Relaxed structures from a DFT study of In on Ge's site at the 30° Shockley partial in Ge (Fd-3m)

They can include metastable forms and reference structures, such as a clean host or a free molecule. Learned potentials proposed many of the starting structures, and made any amorphous part.

The defect in the perfect supercell (Ge575In, charge +1), relaxed in r2SCAN:
576
Lattice="20.8635 -19.6703 0 20.8635 19.6703 0 0 0 16.0607" pbc="T T T"
Ge 20.864 -17.212 0
Ge 23.18 -16.395 0.001
Ge 16.228 -13.931 0
Ge 23.179 -13.935 0.001
Ge 18.545 -13.114 0.001
Ge 25.495 -13.118 0.002
Ge 11.591 -10.654 -0.001
Ge 18.545 -10.654 0
Ge 25.496 -10.658 0.002
Ge 13.908 -9.837 0
Ge 20.862 -9.837 0.001
Ge 27.811 -9.84 0
Ge 13.909 -7.376 -0.001
Ge 20.86 -7.377 0
Ge 27.787 -7.376 0.02
Ge 9.273 -6.559 0
Ge 16.226 -6.558 0
Ge 23.176 -6.56 0.002
Ge 30.095 -6.576 0.002
Ge 9.274 -4.098 -0.001
Ge 16.228 -4.097 -0.001
Ge 23.182 -4.1 0
Ge 4.636 -3.281 0
Ge 11.59 -3.28 0
Ge 18.546 -3.281 0
Ge 25.5 -3.283 0.001
Ge 32.453 -3.249 0.001
Ge 4.637 -0.821 -0.001
Ge 11.592 -0.819 -0.001
Ge 18.547 -0.821 -0.001
Ge 25.502 -0.823 -0.001
Ge 32.446 -0.796 0.015
Ge 39.411 -0.82 -0.002
Ge 0 -0.003 0.001
Ge 6.954 -0.003 0.001
Ge 13.909 -0.001 0
Ge 20.864 -0.002 0
Ge 27.819 -0.005 0
Ge 34.772 0 -0.001
Ge 6.954 2.457 0
Ge 13.91 2.461 -0.001
Ge 20.864 2.458 -0.001
Ge 27.818 2.456 -0.001
Ge 34.774 2.461 0.001
Ge 9.272 3.276 0.002
Ge 16.228 3.276 0
Ge 23.182 3.276 0.001
Ge 30.134 3.278 0.001
Ge 37.091 3.279 0.001
Ge 9.273 5.737 -0.001
Ge 16.227 5.737 -0.001
Ge 23.182 5.736 -0.001
Ge 30.135 5.739 -0.001
Ge 11.59 6.563 0.001
Ge 18.544 6.557 0.001
Ge 25.499 6.555 0.001
Ge 32.453 6.554 0
Ge 18.544 9.018 -0.001
Ge 25.5 9.015 -0.001
Ge 13.926 9.82 0.032
Ge 20.862 9.835 0.001
Ge 27.817 9.834 0
Ge 27.82 12.294 -0.001
Ge 16.249 13.098 0.032
Ge 23.183 13.111 -0.001
Ge 18.539 16.387 -0.001
Ge 13.963 12.262 0.08
Ge 19.703 -16.394 2.008
Ge 19.703 -13.934 2.008
Ge 26.659 -13.934 2.008
Ge 15.067 -13.114 2.009
Ge 22.019 -13.117 2.009
Ge 15.068 -10.653 2.007
Ge 22.019 -10.657 2.009
Ge 28.978 -10.653 2.006
Ge 10.431 -9.837 2.008
Ge 17.385 -9.836 2.008
Ge 24.335 -9.839 2.01
Ge 10.433 -7.376 2.006
Ge 17.385 -7.376 2.007
Ge 24.322 -7.379 2.016
Ge 31.301 -7.373 1.997
Ge 12.749 -6.558 2.007
Ge 19.701 -6.559 2.009
Ge 26.632 -6.561 2.021
Ge 33.632 -6.575 2.031
Ge 5.796 -4.098 2.006
Ge 12.751 -4.097 2.007
Ge 19.705 -4.099 2.007
Ge 26.659 -4.101 2.009
Ge 33.614 -4.106 1.998
Ge 8.113 -3.281 2.008
Ge 15.068 -3.28 2.007
Ge 22.023 -3.281 2.008
Ge 28.98 -3.286 2.003
Ge 35.93 -3.285 2.004
Ge 1.162 -0.82 2.007
Ge 8.114 -0.821 2.007
Ge 15.069 -0.819 2.006
Ge 22.024 -0.821 2.007
Ge 28.977 -0.823 2.008
Ge 35.931 -0.822 2.005
Ge 3.478 -0.001 2.008
Ge 10.431 -0.003 2.008
Ge 17.387 -0.003 2.007
Ge 24.341 -0.004 2.008
Ge 31.288 0.015 2.018
Ge 38.248 -0.003 2.006
Ge 3.478 2.458 2.007
Ge 10.432 2.458 2.008
Ge 17.388 2.458 2.006
Ge 24.341 2.457 2.007
Ge 31.291 2.472 2.013
Ge 38.25 2.458 2.007
Ge 5.795 3.276 2.009
Ge 12.749 3.276 2.008
Ge 19.705 3.277 2.008
Ge 26.659 3.275 2.008
Ge 33.612 3.278 2.009
Ge 12.751 5.738 2.007
Ge 19.705 5.737 2.006
Ge 26.659 5.735 2.007
Ge 33.614 5.739 2.008
Ge 15.076 6.534 2.021
Ge 8.113 6.556 2.008
Ge 22.022 6.556 2.008
Ge 28.975 6.555 2.008
Ge 15.078 8.986 2.02
Ge 22.024 9.016 2.006
Ge 28.977 9.016 2.006
Ge 10.432 9.835 2.006
Ge 17.388 9.833 2.012
Ge 24.341 9.834 2.008
Ge 17.422 12.297 2.02
Ge 24.344 12.293 2.006
Ge 19.73 13.111 2.021
Ge 26.66 13.112 2.007
Ge 19.707 15.572 2.005
Ge 22.023 16.391 2.008
Ge 20.864 -17.213 4.015
Ge 23.181 -16.394 4.016
Ge 16.226 -13.934 4.015
Ge 23.181 -13.934 4.015
Ge 18.543 -13.116 4.016
Ge 25.499 -13.115 4.016
Ge 11.59 -10.654 4.015
Ge 18.543 -10.655 4.016
Ge 25.499 -10.655 4.016
Ge 13.907 -9.836 4.016
Ge 20.86 -9.838 4.017
Ge 27.817 -9.837 4.015
Ge 13.907 -7.375 4.014
Ge 20.854 -7.378 4.019
Ge 27.817 -7.376 4.014
Ge 9.275 -6.559 4.014
Ge 16.223 -6.558 4.015
Ge 23.169 -6.559 4.022
Ge 30.138 -6.563 4.009
Ge 9.274 -4.098 4.014
Ge 16.227 -4.097 4.014
Ge 23.181 -4.1 4.016
Ge 30.138 -4.101 4.012
Ge 37.091 -4.1 4.012
Ge 4.638 -3.279 4.016
Ge 11.591 -3.28 4.015
Ge 18.545 -3.282 4.015
Ge 25.499 -3.281 4.016
Ge 32.457 -3.284 4.009
Ge 4.638 -0.82 4.015
Ge 11.592 -0.82 4.015
Ge 18.547 -0.822 4.013
Ge 25.499 -0.821 4.016
Ge 32.453 -0.821 4.013
Ge 39.409 -0.821 4.013
Ge -0.001 -0.002 4.015
Ge 6.955 -0.001 4.016
Ge 13.909 -0.002 4.016
Ge 20.864 -0.002 4.015
Ge 27.817 -0.004 4.016
Ge 34.771 -0.004 4.014
Ge 6.956 2.459 4.015
Ge 13.91 2.459 4.015
Ge 20.865 2.457 4.014
Ge 27.818 2.457 4.015
Ge 34.772 2.457 4.015
Ge 9.273 3.277 4.016
Ge 16.231 3.265 4.02
Ge 23.182 3.276 4.015
Ge 30.132 3.283 4.02
Ge 37.089 3.275 4.015
Ge 9.274 5.739 4.015
Ge 16.234 5.722 4.023
Ge 23.183 5.736 4.013
Ge 30.134 5.743 4.017
Ge 11.592 6.557 4.016
Ge 18.548 6.553 4.018
Ge 25.5 6.554 4.015
Ge 32.452 6.556 4.016
Ge 11.593 9.018 4.014
Ge 18.549 9.014 4.015
Ge 25.501 9.014 4.014
Ge 13.913 9.831 4.017
Ge 20.867 9.833 4.018
Ge 27.817 9.835 4.014
Ge 13.909 12.295 4.032
Ge 20.884 12.293 4.022
Ge 27.822 12.295 4.012
Ge 16.231 13.108 4.015
Ge 23.196 13.112 4.02
Ge 23.185 15.572 4.014
Ge 18.545 16.388 4.014
Ge 19.703 -16.394 6.023
Ge 19.704 -13.934 6.022
Ge 26.66 -13.933 6.023
Ge 15.066 -13.115 6.023
Ge 22.021 -13.115 6.023
Ge 15.066 -10.655 6.022
Ge 22.021 -10.656 6.023
Ge 28.978 -10.653 6.023
Ge 10.431 -9.836 6.023
Ge 17.383 -9.837 6.023
Ge 24.339 -9.837 6.024
Ge 10.433 -7.375 6.022
Ge 17.379 -7.376 6.022
Ge 24.339 -7.377 6.023
Ge 31.294 -7.374 6.022
Ge 12.749 -6.558 6.023
Ge 19.693 -6.558 6.023
Ge 26.658 -6.561 6.024
Ge 33.615 -6.561 6.023
Ge 5.799 -4.098 6.022
Ge 12.751 -4.098 6.022
Ge 19.704 -4.099 6.022
Ge 26.66 -4.1 6.022
Ge 33.612 -4.099 6.021
Ge 8.115 -3.28 6.023
Ge 15.067 -3.28 6.023
Ge 22.021 -3.28 6.024
Ge 28.979 -3.285 6.023
Ge 35.931 -3.284 6.022
Ge 1.16 -0.82 6.022
Ge 8.116 -0.819 6.022
Ge 15.069 -0.82 6.022
Ge 22.022 -0.82 6.022
Ge 28.978 -0.823 6.022
Ge 35.931 -0.822 6.021
Ge 3.477 -0.001 6.023
Ge 10.432 -0.001 6.023
Ge 17.389 -0.01 6.024
Ge 24.339 -0.002 6.023
Ge 31.295 -0.004 6.022
Ge 38.248 -0.004 6.022
Ge 17.392 2.447 6.023
Ge 3.478 2.458 6.022
Ge 10.433 2.46 6.023
Ge 24.34 2.458 6.022
Ge 31.294 2.459 6.022
Ge 38.25 2.457 6.022
Ge 5.795 3.277 6.023
Ge 12.75 3.277 6.023
Ge 19.706 3.274 6.024
Ge 26.657 3.276 6.023
Ge 33.611 3.276 6.022
Ge 12.751 5.738 6.023
Ge 19.709 5.734 6.022
Ge 26.658 5.737 6.022
Ge 33.612 5.737 6.022
Ge 8.114 6.556 6.024
Ge 15.071 6.551 6.024
Ge 22.026 6.553 6.024
Ge 28.973 6.561 6.023
Ge 15.07 9.013 6.023
Ge 22.028 9.013 6.022
Ge 28.976 9.02 6.022
Ge 10.433 9.834 6.024
Ge 17.387 9.833 6.024
Ge 24.344 9.833 6.023
Ge 17.392 12.296 6.021
Ge 24.357 12.293 6.022
Ge 19.711 13.111 6.022
Ge 26.669 13.113 6.023
Ge 19.707 15.572 6.021
Ge 22.024 16.39 6.022
Ge 20.864 -17.212 8.029
Ge 23.181 -16.393 8.03
Ge 16.226 -13.934 8.029
Ge 23.182 -13.934 8.03
Ge 18.543 -13.115 8.03
Ge 25.499 -13.115 8.031
Ge 11.591 -10.653 8.03
Ge 18.543 -10.655 8.029
Ge 25.5 -10.655 8.03
Ge 13.907 -9.836 8.031
Ge 20.86 -9.837 8.03
Ge 27.817 -9.837 8.033
Ge 13.907 -7.375 8.03
Ge 20.854 -7.377 8.026
Ge 27.817 -7.376 8.031
Ge 9.275 -6.559 8.032
Ge 16.223 -6.558 8.032
Ge 23.169 -6.559 8.025
Ge 30.138 -6.563 8.038
Ge 9.274 -4.098 8.03
Ge 16.227 -4.097 8.03
Ge 23.181 -4.099 8.029
Ge 30.138 -4.101 8.032
Ge 37.091 -4.1 8.03
Ge 4.638 -3.279 8.03
Ge 11.591 -3.28 8.031
Ge 18.545 -3.282 8.032
Ge 25.499 -3.281 8.031
Ge 32.457 -3.284 8.035
Ge 4.638 -0.819 8.029
Ge 11.592 -0.82 8.03
Ge 18.547 -0.823 8.032
Ge 25.499 -0.821 8.029
Ge 32.453 -0.82 8.029
Ge 39.409 -0.821 8.03
Ge 0 -0.002 8.03
Ge 6.955 -0.001 8.03
Ge 13.909 -0.002 8.031
Ge 20.864 -0.002 8.032
Ge 27.817 -0.004 8.03
Ge 34.771 -0.004 8.031
Ge 6.956 2.459 8.03
Ge 13.91 2.459 8.03
Ge 20.865 2.458 8.031
Ge 27.818 2.457 8.029
Ge 34.772 2.458 8.029
Ge 9.273 3.278 8.031
Ge 16.231 3.267 8.028
Ge 23.182 3.276 8.032
Ge 30.132 3.285 8.025
Ge 37.089 3.276 8.03
Ge 9.274 5.739 8.031
Ge 16.234 5.724 8.024
Ge 23.183 5.736 8.031
Ge 30.134 5.744 8.027
Ge 11.592 6.557 8.032
Ge 18.548 6.553 8.03
Ge 25.5 6.555 8.032
Ge 32.452 6.556 8.03
Ge 11.593 9.019 8.032
Ge 18.549 9.015 8.029
Ge 25.502 9.015 8.03
Ge 13.913 9.832 8.032
Ge 20.867 9.833 8.029
Ge 27.818 9.835 8.032
Ge 13.909 12.296 8.011
Ge 20.884 12.293 8.021
Ge 27.823 12.295 8.032
Ge 16.231 13.108 8.03
Ge 23.196 13.112 8.025
Ge 23.185 15.572 8.029
Ge 18.545 16.388 8.03
Ge 19.703 -16.394 10.038
Ge 19.703 -13.934 10.037
Ge 26.659 -13.933 10.038
Ge 15.067 -13.113 10.037
Ge 22.02 -13.116 10.038
Ge 15.068 -10.653 10.037
Ge 22.02 -10.656 10.037
Ge 28.978 -10.653 10.04
Ge 10.431 -9.837 10.039
Ge 17.385 -9.836 10.038
Ge 24.336 -9.838 10.038
Ge 10.433 -7.376 10.039
Ge 17.385 -7.375 10.037
Ge 24.322 -7.378 10.029
Ge 31.301 -7.372 10.048
Ge 12.749 -6.558 10.039
Ge 19.702 -6.559 10.039
Ge 26.632 -6.561 10.027
Ge 33.631 -6.573 10.014
Ge 5.796 -4.098 10.037
Ge 12.751 -4.097 10.038
Ge 19.706 -4.099 10.038
Ge 26.659 -4.1 10.036
Ge 33.613 -4.104 10.044
Ge 8.114 -3.281 10.038
Ge 15.068 -3.279 10.039
Ge 22.023 -3.281 10.039
Ge 28.98 -3.286 10.044
Ge 35.93 -3.284 10.04
Ge 1.162 -0.819 10.036
Ge 8.114 -0.82 10.037
Ge 15.069 -0.818 10.038
Ge 22.024 -0.821 10.038
Ge 28.977 -0.822 10.036
Ge 35.931 -0.821 10.038
Ge 3.478 -0.001 10.037
Ge 10.431 -0.003 10.038
Ge 17.387 -0.003 10.04
Ge 24.342 -0.003 10.039
Ge 31.288 0.018 10.026
Ge 38.248 -0.003 10.038
Ge 3.478 2.459 10.037
Ge 10.432 2.458 10.037
Ge 17.388 2.458 10.039
Ge 24.342 2.457 10.038
Ge 31.291 2.474 10.03
Ge 38.25 2.458 10.037
Ge 5.795 3.277 10.038
Ge 12.749 3.277 10.039
Ge 19.705 3.277 10.039
Ge 26.659 3.275 10.039
Ge 33.612 3.279 10.036
Ge 12.75 5.738 10.039
Ge 19.705 5.737 10.038
Ge 26.659 5.736 10.038
Ge 33.614 5.74 10.036
Ge 15.075 6.536 10.029
Ge 8.113 6.556 10.04
Ge 22.023 6.556 10.039
Ge 28.976 6.556 10.039
Ge 15.077 8.99 10.027
Ge 22.024 9.016 10.038
Ge 28.977 9.016 10.038
Ge 10.432 9.836 10.042
Ge 17.388 9.833 10.036
Ge 24.341 9.834 10.039
Ge 17.422 12.297 10.022
Ge 24.344 12.294 10.037
Ge 19.73 13.112 10.024
Ge 26.66 13.112 10.039
Ge 19.708 15.572 10.037
Ge 22.024 16.392 10.037
Ge 20.864 -17.212 12.044
Ge 23.181 -16.395 12.045
Ge 16.228 -13.93 12.044
Ge 23.18 -13.935 12.044
Ge 18.545 -13.113 12.046
Ge 25.496 -13.118 12.046
Ge 11.591 -10.654 12.045
Ge 18.545 -10.653 12.045
Ge 25.497 -10.657 12.044
Ge 13.908 -9.837 12.046
Ge 20.862 -9.837 12.046
Ge 27.812 -9.839 12.048
Ge 13.909 -7.375 12.045
Ge 20.861 -7.377 12.045
Ge 27.787 -7.375 12.025
Ge 9.273 -6.559 12.046
Ge 16.226 -6.558 12.046
Ge 23.177 -6.56 12.046
Ge 30.094 -6.575 12.045
Ge 9.274 -4.098 12.045
Ge 16.228 -4.097 12.045
Ge 23.183 -4.1 12.045
Ge 30.144 -4.106 12.048
Ge 37.087 -4.103 12.049
Ge 4.636 -3.28 12.046
Ge 11.591 -3.28 12.046
Ge 18.546 -3.281 12.046
Ge 25.501 -3.283 12.047
Ge 32.453 -3.245 12.044
Ge 4.637 -0.82 12.045
Ge 11.592 -0.818 12.045
Ge 18.547 -0.821 12.045
Ge 25.502 -0.823 12.045
Ge 32.445 -0.793 12.026
Ge 39.412 -0.82 12.044
Ge 0.001 -0.002 12.044
Ge 6.954 -0.003 12.046
Ge 13.909 0 12.046
Ge 20.864 -0.002 12.046
Ge 27.819 -0.004 12.046
Ge 34.772 0.001 12.046
Ge 6.955 2.458 12.045
Ge 13.91 2.461 12.046
Ge 20.865 2.458 12.045
Ge 27.819 2.457 12.045
Ge 34.774 2.463 12.043
Ge 9.272 3.276 12.046
Ge 16.228 3.276 12.047
Ge 23.182 3.276 12.046
Ge 30.134 3.278 12.046
Ge 37.091 3.28 12.045
Ge 9.273 5.737 12.047
Ge 16.227 5.738 12.047
Ge 23.182 5.736 12.045
Ge 30.135 5.739 12.045
Ge 11.59 6.564 12.047
Ge 18.544 6.557 12.046
Ge 25.499 6.555 12.046
Ge 32.453 6.554 12.046
Ge 18.544 9.018 12.045
Ge 25.5 9.015 12.045
Ge 13.924 9.823 12.02
Ge 20.863 9.835 12.046
Ge 27.817 9.834 12.046
Ge 13.963 12.265 11.961
Ge 20.866 12.296 12.045
Ge 27.82 12.294 12.045
Ge 16.249 13.099 12.014
Ge 23.183 13.112 12.046
Ge 23.182 15.572 12.044
Ge 18.54 16.388 12.045
Ge 11.593 9.028 12.052
Ge 33.618 -3.987 14.049
Ge 19.711 -16.384 14.053
Ge 19.708 -13.926 14.053
Ge 26.646 -13.949 14.053
Ge 15.067 -13.115 14.053
Ge 22.024 -13.112 14.054
Ge 15.068 -10.654 14.053
Ge 22.023 -10.653 14.053
Ge 28.958 -10.686 14.054
Ge 31.254 -9.852 14.055
Ge 10.431 -9.837 14.054
Ge 17.385 -9.837 14.054
Ge 24.34 -9.836 14.054
Ge 10.433 -7.376 14.053
Ge 17.385 -7.376 14.053
Ge 24.337 -7.376 14.053
Ge 31.193 -7.41 14.052
Ge 12.749 -6.559 14.053
Ge 19.701 -6.559 14.054
Ge 26.654 -6.563 14.054
In 33.61 -6.56 14.054
Ge 5.796 -4.098 14.052
Ge 12.751 -4.097 14.053
Ge 19.706 -4.099 14.053
Ge 26.661 -4.102 14.053
Ge 8.113 -3.28 14.053
Ge 15.068 -3.28 14.053
Ge 22.023 -3.281 14.054
Ge 28.98 -3.286 14.054
Ge 35.935 -3.242 14.053
Ge 1.157 -0.823 14.052
Ge 8.114 -0.819 14.053
Ge 15.069 -0.818 14.053
Ge 22.024 -0.821 14.053
Ge 28.98 -0.824 14.052
Ge 35.956 -0.791 14.051
Ge 3.473 -0.007 14.053
Ge 10.431 -0.001 14.054
Ge 17.387 -0.003 14.054
Ge 24.342 -0.004 14.054
Ge 31.296 -0.001 14.053
Ge 38.265 0.02 14.053
Ge 3.472 2.451 14.053
Ge 10.433 2.461 14.053
Ge 17.388 2.458 14.053
Ge 24.342 2.457 14.053
Ge 31.294 2.461 14.052
Ge 38.26 2.475 14.052
Ge 5.787 3.265 14.054
Ge 12.749 3.28 14.054
Ge 19.705 3.278 14.054
Ge 26.659 3.275 14.054
Ge 33.613 3.275 14.053
Ge 12.75 5.743 14.053
Ge 19.704 5.738 14.053
Ge 26.659 5.736 14.053
Ge 33.614 5.738 14.052
Ge 8.095 6.533 14.054
Ge 15.067 6.563 14.054
Ge 22.022 6.556 14.054
Ge 28.975 6.556 14.054
Ge 15.063 9.027 14.054
Ge 22.022 9.016 14.052
Ge 28.977 9.016 14.053
Ge 17.383 9.837 14.054
Ge 24.34 9.834 14.054
Ge 17.378 12.298 14.052
Ge 24.344 12.294 14.052
Ge 19.698 13.109 14.053
Ge 26.66 13.112 14.053
Ge 19.702 15.57 14.051
Ge 22.019 16.387 14.053
Ge 30.144 -4.107 16.056
Ge 37.086 -4.104 16.054
Ge 11.594 9.027 16.055
Ge 20.866 12.295 16.058
Ge 23.182 15.572 16.059
